Computed values

Mo(110)/BeO(11−20) interface | r2SCAN+rVV10 with HSE06 band edges | electron barrier height: 4.96 eV
Sn(100)/zinc blende-structured SiC(110) interface | r2SCAN+rVV10 with HSE06 band edges | electron barrier height: 0.49 eV
TiAl(110)/HgCdTe₂(001) [zincblende (100)] stack | r2SCAN+rVV10 with HSE06 band edges (remark: this method failed a lab check: a barrier's change between two metals on one substrate) | electron barrier height: -0.27 eV | hole barrier height: 0.70 eV
Sb(0001)/BaF₂(110) interface | r2SCAN+rVV10 with HSE06 band edges | electron barrier height: 4.79 eV
RhBi₂/AlGaSb₂(001) | r2SCAN with HSE06 band edges (remark: this method failed its lab check) | electron barrier height: 0.59 eV | hole barrier height: 0.26 eV
P63/mmc Ti2GaN(10-10) on I41/amd ZrSiO4(100) | r2SCAN+rVV10 with HSE06 band edges (remark: this method failed a lab check: a barrier's change between two metals on one substrate) | electron barrier height: 1.35 eV | hole barrier height: 5.14 eV
Si–a-P₂Zr₂O₉ interface | r2SCAN with hybrid band edges (remark: a learned potential made the glass; this method failed its lab check) | conduction-band offset ΔEc (P₂Zr₂O₉ relative to Si): 2.319 eV | valence-band offset ΔEv (barrier for holes): 4.177 eV
Ti₃Pt/N-terminated diamond(001) | r2SCAN with HSE06 band edges (remark: this method failed its lab check) | electron barrier height: 3.22 eV | hole barrier height: 2.08 eV